Computed values

With r2SCAN, we obtain for CuPt5 (Cmmm, no. 65) an enthalpy of formation of -0.10 eV per atom.
With HISS, we obtain for SrMgOTe (P63mc) a mean atomic volume of 24.6 Å³ per atom.
With HSE06, we obtain for Ti2NiH2 (I4/mmm) (remark: doubtful: it relaxed to a cell whose proportions differ from the given one's by over 8%) an enthalpy of formation of -0.41 eV per atom.
With PBEsol, we obtain for BiSnBa2O6 (Fm-3m, no. 225) an incompressibility of 133 GPa.
Calculations on AgCo3Mo2 (P-6m2, no. 187) (using the Mo2Co3Ni cell parameters) with PBEsol (remark: doubtful: the cells may be in different spin or electronic states, so their differences needn't come from the stated change; without LO-TO splitting) yield a highest Γ-point phonon frequency of 326 1/cm.
Calculations on HfTaNbC3 (Imm2) (-1.5% uniaxial strain along [100]) with r2SCAN yield a mean atomic volume of 11.5 Å³ per atom.
Calculations on SnPdZr (P6_3/mmc, no. 194) with PET-OMAD-S (machine-learned potential) yield a VRH shear modulus G of 53.82 GPa, a VRH Young's modulus of 141.1 GPa, a relative total energy (F-43m phase taken as zero) of 76.76 meV per atom, an isotropic Poisson ratio (VRH) of 0.311, a longitudinal sound speed in the polycrystalline material of 4.571 km s⁻¹ and a transverse elastic wave velocity in the polycrystal of 2.393 km s⁻¹.
Calculations on Sc3CuO6 (P-1) with HSE06 yield a calculated band gap of 2.17 eV.
With SevenNet-l3i5 (machine-learned potential), we obtain for W3Ti (Immm, no. 71) an enthalpy of formation of -0.08 eV per atom.
Calculations on Cd2BaCs2O4 (C2/m, no. 12) with MACE-MPA-0+D3(BJ) (machine-learned potential) yield a VRH shear modulus G of 15.59 GPa, a VRH Young's modulus of 41.28 GPa, an isotropic Poisson ratio (VRH) of 0.324, a longitudinal sound speed in the polycrystalline material of 3.289 km s⁻¹, a transverse elastic wave velocity in the polycrystal of 1.680 km s⁻¹ and a Debye temperature from elastic constants of 196.7 K.
Calculations on RbP3 (I4/mcm, no. 140) with r2SCAN yield a static dielectric constant κ of 7.0.
With r2SCAN, we obtain for ordered In0.25Al0.75N (Amm2, no. 38) ((001) in-plane biaxial strain of +1.5%) a longest N–X distance (X = first-shell neighbor) of 2.119 Å and a strain component in the direction normal to (001) of -1.742 %.
Calculations on VHf2MoC4 (Pmmm) with PBEsol yield a density of states within about 0.2 eV of the Fermi energy of 0.429 states/eV per atom, a VRH shear modulus G of 194.4 GPa, a VRH Young's modulus of 474.3 GPa, an isotropic Poisson ratio (VRH) of 0.220, a longitudinal sound speed in the polycrystalline material of 7.151 km s⁻¹ and a transverse elastic wave velocity in the polycrystal of 4.285 km s⁻¹.
With PBEsol, we obtain for BiK2F6 (P-3m1, no. 164) a mean atomic volume of 16.6 Å³ per atom.
With HSE06, we obtain for Mn3ZnS2Te2 (Pm) (+3.6% shear strain between [001] and [010]) (remark: doubtful: the differences between the cells may be largely numerical noise or rounding) a Γ-point frequency of the computational cell's topmost phonon branch of 314.8 1/cm.
With PBEsol, we obtain for CrHf2N (Immm, no. 71) an isotropic Poisson ratio (VRH) of 0.299, a longitudinal sound speed in the polycrystalline material of 4.951 km s⁻¹, a transverse elastic wave velocity in the polycrystal of 2.650 km s⁻¹ and a Debye temperature from elastic constants of 359.0 K.